DFT results

NaGd3N2F4 (P-3m1)
functional: PBE
calculated least direct gap: 1.79 eV

AlWO<sub>4</sub> (C2/m, no. 12)
functional: r2SCANh
calculated least direct gap: 1.64 eV
density: 6.60 g/cm³
measured: density 7.69 g/cm³ (single crystal)

ZnGa<sub>2</sub>SiSb<sub>4</sub> (P-42m, no. 111)
functional: HSE06+D3
calculated least direct gap: 0.60 eV
density: 5.54 g/cm³
energy above competing phases: 50 meV/atom

Rb2HgS2 (Ibam)
functional: HSE06
calculated least direct gap: 2.51 eV

EuB<sub>2</sub>O<sub>3</sub>F<sub>2</sub> (P2<sub>1</sub>, no. 4)
functional: r2SCAN
calculated least direct gap: 2.45 eV

KRuO3 (R-3c)
functional: HSE06
calculated least direct gap: 2.20 eV

Rb<sub>2</sub>AgTaS<sub>4</sub> (Fddd, no. 70)
functional: r2SCANh
calculated least direct gap: 3.50 eV
calculated band gap with spin-orbit coupling: 3.48 eV
density: 4.03 g/cm³

CuCrO<sub>4</sub> (Cmcm, no. 63)
functional: r2SCAN
calculated least direct gap: 0.87 eV